W (110), bare, reaction C5H7O2* + NH3 → Hacac + NH2* at a full inhibitor layer of acetylacetone (enol) (bound by Hacac → C5H7O2* + ½ H2; 2.7 per nm²), 1.48 nm² surface unit cell, gas-phase pressure of 10 Pa / transition-state theory on r²SCAN+rVV10 (remark: this method missed its lab check on layers' densities and losses) / common logarithm of k<sub>des</sub> in s⁻¹ for the volatile product at 250 °C: 3.1 / log10 of the reaction probability at 250 °C: -16.1
InGaZnO<sub>4</sub> in a low-density amorphous state at 4.75 g/cm³, O atom (bonded to 2 Ga and 1 Zn; 3.78 Å from the defect) at interstitial H (charge -1; as a hydroxyl; nearest metals Ga at 2.3 Å, In at 2.6 Å, Zn at 3.0 Å, Ga at 3.1 Å and In at 3.1 Å) / r2SCAN meta-GGA (remark: such values missed their lab check; a learned potential made the glass; metals trap two of the electrons, and in HSE06 such forms are almost never as stable as charge +1) / ¹⁷O NMR quadrupolar coupling parameter C_Q: 5.88 MHz / quadrupolar asymmetry: 0.18
free-standing 2H-MoS<sub>2</sub> monolayer with Bi at the S site / r²SCAN+rVV10 (remark: not checked against measurements) / neutral formation energy referenced to solid Bi and α-S: 2.60 eV
reaction MoCp(CO)* → Mo(CO)* + (Cp)* on Mo(110) / rev-vdW-DF2 / Mo-C bond length in the transition state (breaking bond): 3.12 Å / transition-state imaginary-mode wavenumber with immobile slab atoms, sign dropped: 80 cm⁻¹ / net Bader charge of the adsorbate at the transition state: -2.13 e / zero-point energy correction to the forward activation energy: 0.02 eV
gas-phase ion-pair formation e⁻ + RuMe → Ru⁺ + CH3⁻ + e⁻ / ωB97M-V//ωB97X-D3(BJ) (remark: not checked against measurements; an atom's spin-orbit lowering may be too small) / thermochemical onset at 0 K: 9.17 eV
(3-aminopropyl)triethoxysilane adsorbed on α-cristobalite SiO2(101) with 4.9 single silanols per nm², non-dissociative adsorption, θ = 0.61 nm⁻² / HSE06-D3//r²SCAN+rVV10 (remark: the same calculation in r2SCAN+rVV10 missed its lab check) / E<sub>slab</sub>+ads − E<sub>slab</sub> − E<sub>ads</sub>,free: -1.65 eV
gaseous SnH2Cl, name: chlorodihydridotin / ωB97X-D3(BJ) / Sn–H interatomic distance (central atom to ligand): 1.715 Å / d(Sn–Cl): 2.332 Å / θ(Cl–Sn–H): 105 deg / angle subtended at Sn by two H atoms: 112 deg
m-ZrO<sub>2</sub> (P21/c), polar-phase (111) in-plane lattice, ε<sub>∥</sub> = -1%, this phase in its lowest-energy epitaxial orientation / DFT (PBEsol) (remark: not checked against measurements; the monoclinic phase is strongly distorted) / mean strain-clamped static permittivity, electronic plus ionic: 24.1 / static out-of-plane κ at fixed strain, long axis ≈55° and twofold axis ≈55° from the film normal, normal within its acute angle: 22.5 / mean electronic dielectric constant: 5.29 / lowest eigenvalue of the clamped static dielectric tensor: 17.6 / intermediate principal static κ at fixed strain: 23.7 / maximum principal value of the clamped static dielectric tensor (constant strain): 31.0
neutral Sr atom interacting with a neutral Hf atom in vacuum, b = 0 trajectory on the lowest electronic state found, as a function of relative translational energy / scalar-relativistic MP2 (remark: not checked against measurements; lacks spin-orbit coupling, which matters here) / distance of closest approach at 1 eV: 2.492 Å / distance of closest approach at 3 eV: 2.182 Å / distance of closest approach at 10 eV: 1.776 Å / distance of closest approach at 30 eV: 1.485 Å / distance of closest approach at 100 eV: 1.185 Å
Cu (111), bare, reaction HfCl4 → HfCl3* + Cl* at a full inhibitor layer of CF3COOH (bound by CF3COOH → C2O2F3* + ½ H2; 6.1 per nm²), less one molecule per cell,, 1.48 nm² surface unit cell, gas-phase pressure of 10 Pa / transition-state theory on optB88-vdW//r²SCAN+rVV10 (remark: not checked against measurements; from a constrained structure, not a true saddle; the inhibitors move aside, over an unknown barrier; the product can fall back, so it assumes a further step that takes 1 s; the top may be a constrained point on the way into the layer; with estimated vibrations) / log10 of the net turnover frequency in s⁻¹ at 150 °C, neglecting competing reactions: 1.2 / log10 of the net turnover frequency in s⁻¹ at 250 °C, neglecting competing reactions: -1.3 / log10 of the net turnover frequency in s⁻¹ at 350 °C, neglecting competing reactions: -3.0
decomposition of adsorbed CCHCHCCCO to adsorbed CCHCHCC and adsorbed CO on the Ir(211) surface / rev-vdW-DF2 (remark: this method missed its lab check) / intrinsic activation energy of the surface step, from the adsorbed reactant: 0.26 eV
gaseous AlCl(OSiMe3)⁻, anion of: chloro(trimethylsiloxo)aluminium / ωB97M-V//ωB97X-D3(BJ) / ground-state multiplicity: 1
neutral Ne atom interacting with a neutral Rb atom in vacuum, b = 0 trajectory on the lowest electronic state found, as a function of relative translational energy / scalar-relativistic r²SCAN (remark: not checked against measurements) / distance of closest approach at 1 eV: 2.136 Å / distance of closest approach at 3 eV: 1.858 Å / distance of closest approach at 10 eV: 1.541 Å / distance of closest approach at 30 eV: 1.227 Å / distance of closest approach at 100 eV: 0.906 Å / distance of closest approach at 300 eV: 0.681 Å
tetragonal LuNi<sub>2</sub>Si<sub>2</sub> (space group I4/mmm) / r2SCAN meta-GGA (remark: not checked against measurements) / contribution of open sheets to the total Fermi surface area: 80 % / fraction of the total Fermi surface area in closed hole pockets: 20 %
butanal adsorbed on Ru(0001), with a full layer of H in fcc hollows, non-dissociative adsorption, θ = 0.99 nm⁻² / r²SCAN+rVV10 (remark: at best metastable, as a reacted form is lower in r2SCAN+rVV10) / slab deformation energy: 0.00 eV / distortion energy of the adsorbate, E<sub>dist</sub>,ads: 0.00 eV / interaction energy (E<sub>int</sub>) of the distorted fragments, adsorbate and surface: -0.49 eV / E<sub>ads</sub>,nl (nonlocal dispersion part of the adsorption energy): -0.36 eV
orthorhombic hafnium(IV) oxide (space group Pca2<sub>1</sub>), Na<sub>i</sub> / r²SCAN with HSE06 band edges (remark: the carriers may be the host's own; a lower state may be missing; a further charge may be stable) / only thermodynamically stable charge state: 1 e
fluorinated α-Al<sub>2</sub>O<sub>3</sub>(0001) with 15.3×10¹⁴ F/cm², reaction AlCl* + F* + HCl(g) → AlCl2* + HF(g) at a top Al atom (originally bonded to 3 O and 3 F), surface unit cell of 1.37 nm² / rev-vdW-DF2//r²SCAN+rVV10 (remark: not checked against measurements; a state may be metastable) / ΔE of ligand uptake: 1.27 eV
Si<sub>0.5</sub>Ge<sub>0.5</sub>(100)-2×1 with 1 ML of H (one on every dimer atom), O atom (bonded to 2 Si of the surface) of adsorbed atomic O, at a coverage of 0.82/nm² / r²SCAN ΔSCF on r²SCAN+rVV10 geometries (remark: not checked against measurements; one random arrangement of the alloy; a bond of the surface opens) / O 1s CLS relative to O coordinated to 2 H in an isolated H<sub>2</sub>O molecule: -4.04 eV / initial-state part of BE(O 1s) − BE(1s of O bonded to 2 H in H<sub>2</sub>O gas): 0.27 eV / final-state component ΔE<sub>final</sub> of the O 1s shift from O bonded to 2 H in H<sub>2</sub>O gas: -4.31 eV
the gas-phase reaction Mo(CO)5(SMe2) → Mo(CO)5 + Me2S / a collision-limit estimate on CCSD(T)//PBE0-D3(BJ) (remark: not checked against measurements) / log10 of an upper bound on the high-pressure rate constant in s⁻¹ at 200 °C: 3.0 / log10 of an upper bound on the high-pressure rate constant in s⁻¹ at 300 °C: 5.7 / log10 of an upper bound on the high-pressure rate constant in s⁻¹ at 400 °C: 7.6
bare (001) surface of C54-TiSi<sub>2</sub>, surface Si atom (bonded to 2 Si and 4 Ti, and to N of the adsorbate; level with the adsorbate-free surface's top heavy atom) beside intact adsorbed pyridine, at a coverage of 0.64/nm² / PBEsol ΔSCF on r²SCAN+rVV10 geometries (remark: its lab check passed, but had no case like this; the thin slab distorts; the surface is metastable, as it has a lower form) / E<sub>B</sub>(Si 2p3/2) (E<sub>F</sub> = 0, calibrated to one experimental line): 99.71 eV / Si 2p3/2 relative binding energy (substrate line set to zero): 0.55 eV
short-circuited Zr(0001)/wurtzite AlN(0001)/Zr(0001) capacitor, 8 cation planes thick, hcp Zr strained to fit the film, single domain / r²SCAN+rVV10 (remark: not checked against measurements; an electrode reconstructed; an interface reacted) / P<sub>z</sub>(film center)/P<sub>z</sub>(bulk): 101 %
the gas-phase dissociation HfO(OH)2⁻ → HfO(OH) + OH⁻ / ωB97M-V//ωB97X-D3(BJ) (remark: not checked against measurements) / E<sub>diss</sub> at 0 K: 4.80 eV
bare Rh(111), C atom (bonded to 3 H and C) of intact adsorbed BuSH, coverage 1.01 per nm² / r²SCAN ΔSCF on r²SCAN+rVV10 geometries (remark: not checked against measurements; at best metastable, as a reacted form is lower) / core-level C 1s binding-energy shift (relative to C bonded to 3 H and C in gaseous BuSH, after adding the adsorbate-free surface's work function): -1.11 eV / initial-state part of the C 1s shift (relative to C bonded to 3 H and C in gaseous BuSH, after adding the adsorbate-free surface's work function): 0.98 eV / final-state (screening) part of the C 1s shift (relative to C bonded to 3 H and C in gaseous BuSH, after adding the adsorbate-free surface's work function): -2.09 eV
Si-Si bond oxidation by H<sub>2</sub>O<sub>2</sub> in water (silicon cluster model Si(SiH<sub>3</sub>)<sub>2</sub>(OH)-SiH<sub>3</sub>), no further explicit waters, etchant at 1 mol/L, one-step oxidation / PBE0-D3(BJ)/SMD//B3LYP-D4 (remark: this method missed its lab check; a closed shell was kept, though an open one is lower) / Gibbs energy of the transition state relative to the separated reactants (2 Si-O bonds form, Si-Si breaks, O-O breaks and H transfer, 25 °C): 127.1 kJ/mol